Calculated properties

Task: estimate the PET-OMAD-S+D3(BJ) (machine-learned potential) result for ZnCd5Be2S4Te4 [#8].
Answer: Hill shear modulus 19.58 GPa, polycrystalline Young's modulus (Hill) 52.87 GPa, highest Γ-point phonon frequency of the simulation cell 549.1 cm⁻¹, formation energy referenced to the Pm phases of Cd3BeS2Te2 and Zn3BeS2Te2 -8.546 meV per atom, polycrystalline Poisson's ratio ν (Hill average) 0.350 and polycrystalline P-wave velocity 3.958 km/s

Q: What does PET-OMat-S (machine-learned potential) give for Pd4Ni2Ge2Si [Amm2]?
A: The Hill shear modulus is 51.50 GPa, the polycrystalline Young's modulus (Hill) is 139.8 GPa, the polycrystalline Poisson's ratio ν (Hill average) is 0.357, the polycrystalline P-wave velocity is 4.948 km/s, the transverse wave speed c_T in a polycrystalline solid is 2.333 km/s and the θ_D from elastic constants is 324.6 K.

Task: estimate the GGA-PBEsol result for CsCaAt3 [#63].
Answer: Hill shear modulus 6.84 GPa, polycrystalline Young's modulus (Hill) 17.74 GPa and polycrystalline Poisson's ratio ν (Hill average) 0.296

Q: What does PET-OMAD-S (machine-learned potential) give for Au2CuIn [#139]?
A: The Hill shear modulus is 10.93 GPa, the polycrystalline Young's modulus (Hill) is 31.84 GPa, the elastic modulus C11 is 128.2 GPa, the elastic modulus C12 is 115.2 GPa, the elastic modulus C13 is 123.4 GPa and the elastic modulus C33 is 134.9 GPa.

Task: estimate the MACE-MPA-0 (machine-learned potential) result for Ta2WSi2 [#127].
Answer: Hill shear modulus 134.9 GPa, polycrystalline Young's modulus (Hill) 352.4 GPa, elastic modulus C11 469.2 GPa, elastic modulus C12 225.5 GPa, elastic modulus C13 233.3 GPa and elastic modulus C33 402.8 GPa

Q: What does LC-ωPBE give for RbScPo2 [#166]?
A: The Hill shear modulus is 19.09 GPa, the polycrystalline Young's modulus (Hill) is 47.69 GPa, the polycrystalline Poisson's ratio ν (Hill average) is 0.249, the polycrystalline P-wave velocity is 2.995 km/s, the transverse wave speed c_T in a polycrystalline solid is 1.731 km/s and the θ_D from elastic constants is 173.7 K.

Task: estimate the HSE result for Al4SnSiTe2 [I-4].
Answer: Hill shear modulus 29.48 GPa, polycrystalline Young's modulus (Hill) 74.42 GPa, formation energy referenced to the I-42d phases of Al2SiTe and Al2SnTe 8.134 meV per atom, polycrystalline Poisson's ratio ν (Hill average) 0.262, polycrystalline P-wave velocity 4.938 km/s and transverse wave speed c_T in a polycrystalline solid 2.803 km/s

Q: What does PET-OMAD-S (machine-learned potential) give for Pd2In [#12]?
A: The Hill shear modulus is 48.05 GPa, the polycrystalline Young's modulus (Hill) is 130.0 GPa, the polycrystalline Poisson's ratio ν (Hill average) is 0.353, the polycrystalline P-wave velocity is 4.338 km/s, the transverse wave speed c_T in a polycrystalline solid is 2.069 km/s and the θ_D from elastic constants is 274.1 K.